First-principles data

r2SCAN predicts that the (100) BeSiO$_{3}$ surface in Aem2, #39 has a surface energy γ of 1.31 J/m2.
r2SCAN predicts that the (100) surface of Cu3As in Pmmn has a surface energy γ of 0.53 J/m2.
r2SCAN+rVV10 gives the (105) EuBe$_{8}$As$_{2}$P$_{4}$ surface in Immm, #71 a surface energy γ of 0.84 J/m2.
r2SCAN gives the (2-1-13) surface of Sc3Ru4Sn in R3 a surface energy γ of 1.57 J/m2.